Simulation summary

adsorbate-free cubic-phase TaN(100) with structural distortion, surface Ta atom (bonded to 5 N, and to O and N of the adsorbate; 0.2 Å below the adsorbate-free surface's top heavy atom) beside intact adsorbed N2O, at a coverage of 0.65/nm²
functional: RPBE ΔSCF on r²SCAN+rVV10 geometries
remark: its lab check passed, but had no case like this; the thin slab distorts; the surface is metastable, as it has a lower form; the slab is probably too thin, so it may be 0.4 eV off; at best metastable, as a reacted form is lower
Ta 4f7/2 binding energy shift relative to the substrate peak: 0.56 eV